According to rev-vdW-DF2, SiCl4 adsorbed on silicon-terminated IrSi(011) (lattice axes b < a < c) with a precoverage of 19.1 Ir per nm² (1.57 nm² cell) (remark: the surface itself rearranges) has a shortest bond from adsorbate Cl to surface Ir of 2.57 Å and a longest Cl-Si bond length within the adsorbate of 2.09 Å.